DFT results

Within r2SCAN, Rb3BaBi(P2O7)2 (P21) is found to have a linear pressure coefficient of Eg of 70.6 meV/GPa, a calculated hydrostatic deformation potential of the gap (dE_g/dlnV) of -2.49 eV, a calculated change in the smallest direct energy gap per unit volumetric strain of -2.86 eV and a K of 35.2 GPa.